DFT-PBE gives Li2CS3 (space group C2/c) a directionally averaged hole effective mass (harmonic mean) of 1.909 m0.
DFT-r2SCAN gives monoclinic Al₂GaIn₃N₆ (space group Cm, No. 8) a directionally averaged hole effective mass (harmonic mean) of 0.493 m0.
DFT-PBEsol predicts that hexagonal Ge₃Sn₃N₈ (space group P6̄, No. 174) (remark: doubtful) has a directionally averaged hole effective mass (harmonic mean) of 1.819 m0.
GLLB-SC predicts that triclinic SnMg₄GeSi₂N₈ (space group P1, No. 1) (remark: doubtful) has a directionally averaged hole effective mass (harmonic mean) of 2.253 m0.
DFT-PBE gives orthorhombic Zr₂LaNaO₆ (space group Imm2, No. 44) (remark: doubtful) a directionally averaged hole effective mass (harmonic mean) of 1.935 m0.
r²SCAN+rVV10 predicts that a 2D form of rhombohedral chromium trichloride (2 layers) has a directionally averaged hole effective mass (harmonic mean) of 2.588 m0 and a maximum site-projected spin moment of 2.955 Bohr magnetons.
optB88-vdW predicts that monoclinic aluminum trichloride (AlCl₃) (space group C2/m, No. 12) has a directionally averaged hole effective mass (harmonic mean) of 1.536 m0.
DFT-r2SCAN predicts that zinc-blende CdSe (space group F-43m) has a directionally averaged hole effective mass (harmonic mean) of 0.232 m0. In the lab, CdSe (P63mc) shows a hole mass of 0.6 m_e.
LDA+U gives monoclinic Cu₃In₂ScO₆ (space group C2/m, No. 12) (remark: doubtful) a directionally averaged hole effective mass (harmonic mean) of 2.440 m0.
DFT-PBE predicts that MgGeO2 (space group P21/m) has a directionally averaged hole effective mass (harmonic mean) of 1.071 m0 and a highest zone-center phonon frequency of the computed cell of 656.0 cm-1.
DFT-PBEsol gives Ba3Sr2CdO6 (space group Pmmm) (remark: doubtful) a directionally averaged hole effective mass (harmonic mean) of 0.854 m0.
DFT-r2SCAN predicts that trigonal Sn₂GeSe₆ (space group P3̄1m, No. 162) has a directionally averaged hole effective mass (harmonic mean) of 0.535 m0.
DFT (LDA) gives monoclinic Sc₂YLaO₆ (space group Cm, No. 8) a directionally averaged hole effective mass (harmonic mean) of 1.770 m0.
rev-vdW-DF2 predicts that a 2D form of monoclinic W₂S₃Se (space group Pm, No. 6) (2 layers) has a directionally averaged hole effective mass (harmonic mean) of 1.119 m0.
DFT (LDA) gives monoclinic AlGa₃N₂P₂ (space group Cm, No. 8) (remark: doubtful: the gap is so narrow that the bands may be inverted) a directionally averaged hole effective mass (harmonic mean) of 0.451 m0.
DFT-PBEsol predicts that monoclinic K₂RbCsSe₆ (space group Cm, No. 8) has a directionally averaged hole effective mass (harmonic mean) of 1.363 m0 and an excess enthalpy over a mechanical mixture of P1 RbKSe₃ and P1 CsKSe₃ of -3.837 meV per atom.
TPSS predicts that monoclinic Al₄GaIn₅P₁₀ (space group Pm, No. 6) has a directionally averaged hole effective mass (harmonic mean) of 0.267 m0.
DFT-PBEsol predicts that rhombohedral InAl₃Sb₃As (space group R3m, No. 160) has a directionally averaged hole effective mass (harmonic mean) of 0.148 m0, a shear modulus (VRH average) of 27.94 GPa, an isotropic Young's modulus in the Voigt–Reuss–Hill (VRH) scheme of 71.57 GPa, a highest zone-center phonon frequency of the computed cell of 329.9 cm-1, an excess enthalpy over a mechanical mixture of P4̄3m In₄Sb₃As and P4̄3m Al₄Sb₃As of 6.070 meV per atom and an empirical-model Hv of 4.220 GPa.
DFT-r2SCAN gives HfTiSn2S8 (space group C2/m) (remark: doubtful) a directionally averaged hole effective mass (harmonic mean) of 0.397 m0.
DFT-PBEsol gives Fe4SbAs3S4 (space group P1) (remark: doubtful) a directionally averaged hole effective mass (harmonic mean) of 1.005 m0.
DFT-PBEsol predicts that triclinic Cs₃P₂Br₄Cl₅ (space group P1, No. 1) has a directionally averaged hole effective mass (harmonic mean) of 0.981 m0 and an excess enthalpy over a mechanical mixture of P3̄m1 Cs₃P₂Cl₉ and P3̄m1 Cs₃P₂Br₉ of 4.562 meV per atom.
DFT (LDA) gives tetragonal ZrHfBa₄Si₄O₁₆ (space group P4, No. 75) a directionally averaged hole effective mass (harmonic mean) of 2.706 m0 and an excess enthalpy over a mechanical mixture of P4bm Ba₂HfSi₂O₈ and P4bm Ba₂ZrSi₂O₈ of -0.042 meV per atom.
mBJ predicts that monoclinic SnSiO₄ (space group C2, No. 5) (remark: doubtful) has a directionally averaged hole effective mass (harmonic mean) of 3.033 m0.
r²SCAN+D3(BJ) predicts that perovskite KZnF3 (space group Pm-3m) (remark: doubtful) has a directionally averaged hole effective mass (harmonic mean) of 1.117 m0.